DFT results

At the DD-PBE0 on HSE06 geometries level, a tantalum atom occupying a tin lattice site paired with a zinc atom occupying a tin lattice site (TaSn–ZnSn) in rutile tin(IV) oxide (P4_2/mnm, No. 136) (charge 0, spin 1/2, about Cs symmetry, nucleus: Sn with 6 O at 2.01 to 2.14 Å, 2.14 Å from the atom with the most spin) (remark: the isotropic part lacks core polarization) shows an isotropic ¹¹⁹Sn hyperfine coupling a of 140 MHz and an axial ¹¹⁹Sn hyperfine coupling b (A∥ = a + 2b) of 5.42 MHz.
At the PBEsol on HSE06 geometries level, a carbon atom occupying an oxygen lattice site paired with a tin atom occupying an indium lattice site (CO–SnIn) in bixbyite diindium trioxide (Ia-3, No. 206) (charge 0, spin 1/2, on the In site with 6 O at a mean 2.18 Å, about C1 symmetry, nucleus: Sn with 5 O at 2.09 to 2.16 Å and 1 C at 2.12 Å, part of the defect, 2.12 Å from the atom with the most spin) (remark: the isotropic part lacks core polarization) shows an isotropic ¹¹⁹Sn hyperfine coupling a of 493 MHz and an axial ¹¹⁹Sn hyperfine coupling b (A∥ = a + 2b) of 4.91 MHz.
According to PBEsol on HSE06 geometries, a tin atom occupying a germanium lattice site paired with a silicon vacancy (SnGe–VSi) in zinc-blende Si0.5Ge0.5 (an ordered alloy, charge 0, spin 1, about C3v symmetry, nucleus: Sn with 3 Si at 2.69 to 2.70 Å, part of the defect, 3.12 Å from the atom with the most spin) (remark: the ground state is unsure; probably depends on the cell's size; the isotropic part lacks core polarization) has an isotropic ¹¹⁹Sn hyperfine coupling a of 59.4 MHz and an axial ¹¹⁹Sn hyperfine coupling b (A∥ = a + 2b) of 1.30 MHz.
At the HSE06 hybrid DFT level, Mg on C's site next to Sn on C's site in C (Fd-3m) (charge +2, spin 1, about C3v symmetry, nucleus: Sn with 6 C at 2.01 to 2.29 Å and 1 Mg at 2.25 Å, part of the defect, 2.01 Å from the atom with the most spin) (remark: probably depends on the cell's size; the isotropic part lacks core polarization) shows an isotropic ¹¹⁹Sn hyperfine coupling a of 889 MHz and an axial ¹¹⁹Sn hyperfine coupling b (A∥ = a + 2b) of 18.9 MHz.